amorphous SiO2 with 4.1 OH per nm², band of the antisymmetric Si-O stretch of O bonded to C and Si (mixed with the skeletal bend at Si bonded to C and three O; O-C stretch of CH3 bonded to O; one mode per cell) at the reacting site after the step O-H* + Si(nPr)(OMe)3 → O-Si(nPr)(OMe)2* + MeOH, 1.5 nm² cell / PBEsol (remark: not checked against measurements; one small patch, and a learned potential made the glass; another conformer than in r2SCAN+rVV10; the product may have lower forms) / IR intensity per cell with the field normal to the surface 1.5 km/mol